DFT results

formula & symmetry & case & theory & remark & result \\
\hline
CoPdGe$_2$Si$_2$ & No. 166 & - & rev-vdW-DF2 & - & density of states within about 0.2 eV of the Fermi level 0.307 states/eV per atom \\
Fe$_3$Al$_2$Si & No. 123 & - & HSE12 & - & density of states within about 0.2 eV of the Fermi level 0.195 states/eV per atom; spin polarisation near the Fermi level -20.54 %; largest spin moment on one atom 3.137 μB \\
L12 NbRu$_3$ & - & - & LDA & - & density of states within about 0.2 eV of the Fermi level 1.120 states/eV per atom; mean Fermi velocity 4.880 10⁵ m/s \\
RuGe$_2$ & No. 12 & under 15 GPa & r2SCAN+SOC & doubtful: the average over energy may be far from the value at the Fermi level itself, and can even change the other way & density of states within about 0.2 eV of the Fermi level 0.155 states/eV per atom \\
PbGe$_8$C & No. 160 & - & HSE06 & doubtful & density of states within about 0.2 eV of the Fermi level 0.070 states/eV per atom \\
BaRu$_2$O$_6$ & No. 162 & - & revTPSS & - & density of states within about 0.2 eV of the Fermi level 0.596 states/eV per atom \\
Sb$_2$GaN$_2$As & No. 156 & constrained to the In$_2$GaN$_2$As lattice & r2SCAN & - & density of states within about 0.2 eV of the Fermi level 0.348 states/eV per atom \\
GeHgSe$_2$ & No. 160 & - & TPSS & - & density of states within about 0.2 eV of the Fermi level 0.225 states/eV per atom; mean Fermi velocity 2.668 10⁵ m/s \\
Ta$_2$V$_3$ & No. 69 & under 8 GPa & HSE06 & - & density of states within about 0.2 eV of the Fermi level 0.928 states/eV per atom \\
Y$_3$Sc$_3$AuSi$_2$ & No. 189 & - & HSE06 & - & density of states within about 0.2 eV of the Fermi level 1.104 states/eV per atom \\
LaTa2Ir2 & I4/mmm & - & MS2 & - & density of states within about 0.2 eV of the Fermi level 0.632 states/eV per atom \\
IrRu3 & Cmmm & - & r2SCAN & - & density of states within about 0.2 eV of the Fermi level 0.894 states/eV per atom; mean Fermi velocity 6.762 10⁵ m/s; Drude plasma energy (mean over directions) 9.758 eV; resistivity times mean free path, ρλ (mean over directions) 4.251 10⁻¹⁶ Ω m² \\